First-principles data

r²SCAN-D4/SMD//B3LYP-D4 gives the aqueous cleavage of the Si-N bond of SiF3-N(SiH3)2 (a cluster model of silicon nitride) by OH⁻ (1 further explicit water, etchant at 1 mol/L, associative path) (remark: this method missed its lab check; with so few waters the separated reactants lie too high, so the etchant seems too reactive) a Gibbs energy of the reactant complex relative to the separated reactants (25 °C) of 26.6 kJ/mol, a Gibbs energy of the intermediate relative to the separated reactants (adduct, 25 °C) of -106.6 kJ/mol, a Gibbs energy of the second transition state relative to the separated reactants (Si-N breaks and 2 H transfers, 25 °C) of -25.8 kJ/mol and a Gibbs energy of the product complex relative to the separated reactants (25 °C) of -125.1 kJ/mol.